{"formula": "ZrSiO4", "sg": "I4_1/amd", "case": "barium substituting for zirconium (Ba_Zr)", "xc": "r2SCAN with HSE06 band edges", "remark": "a further charge may be stable", "highest stable charge q [e]": 0.00, "lowest stable defect charge state [e]": -2}
{"formula": "rhombohedral Bi2Se3", "sg": "R-3m", "case": "Sn on Bi's site", "xc": "HSE", "remark": "a further charge may be stable; this method missed its lab check", "highest stable charge q [e]": 1, "lowest stable defect charge state [e]": -1}
{"formula": "hexagonal La2O3", "sg": "P-3m1", "case": "Li on La's site", "xc": "r2SCAN with HSE06 band edges", "remark": "a further charge may be stable", "highest stable charge q [e]": 0.00, "lowest stable defect charge state [e]": -2}
{"formula": "ordered Mg0.5Zn0.5O", "sg": "Pmc2_1", "case": "tin substituting for zinc (Sn_Zn), ordered alloy", "xc": "DD-RSH-CAM", "remark": "a further charge may be stable", "highest stable charge q [e]": 2, "lowest stable defect charge state [e]": 0.00}
{"formula": "t-ZrO2", "case": "iron substituting for zirconium (Fe_Zr)", "xc": "r2SCAN with HSE06 band edges", "remark": "a further charge may be stable; this method missed its lab check", "highest stable charge q [e]": 1}
{"formula": "HfSiO4", "sg": "I41/amd", "case": "Au on Hf's site", "xc": "DD-RSH-CAM", "remark": "the carriers may be the host's own; a charge may not be stable; a further charge may be stable", "highest stable charge q [e]": 3}
{"formula": "ordered Ga0.875Al0.125As", "sg": "F-43m", "case": "oxygen substituting for arsenic (O_As), ordered alloy, 16e, local environment 1Al+3Ga, average bond 2.45 Å", "xc": "DD-RSH-CAM", "remark": "a further charge may be stable; this method missed its lab check", "highest stable charge q [e]": 1, "lowest stable defect charge state [e]": -1}
{"formula": "As2Se3", "sg": "C2/m", "case": "silver substituting for arsenic (Ag_As), 4i Wyckoff site, 6 Se neighbours, mean distance 2.68 Å", "xc": "HSE", "remark": "a further charge may be stable; this method missed its lab check", "highest stable charge q [e]": 0.00}
{"formula": "2H-MoSe2", "case": "interstitial cobalt (Co_i)", "xc": "r2SCAN+rVV10 with HSE06 band edges", "remark": "a lower state may be missing", "highest stable charge q [e]": 1, "lowest stable defect charge state [e]": -1}
{"formula": "In4AsP3", "sg": "P-43m", "case": "interstitial Pt, an ordered alloy", "xc": "DD-RSH-CAM", "remark": "a lower state may be missing; this method missed its lab check", "highest stable charge q [e]": 1, "lowest stable defect charge state [e]": 0.00}
{"formula": "Bi3SbTe6", "sg": "R-3m", "case": "interstitial O, an ordered alloy", "xc": "HSE", "remark": "a charge may not be stable; a lower state may be missing; this method missed its lab check", "highest stable charge q [e]": 0.00, "lowest stable defect charge state [e]": -2}
{"formula": "BiSbTe3", "sg": "P2/m", "case": "Sr on Sb's site, an ordered alloy", "xc": "DD-RSH-CAM", "remark": "this method missed its lab check", "highest stable charge q [e]": 0.00, "lowest stable defect charge state [e]": -1}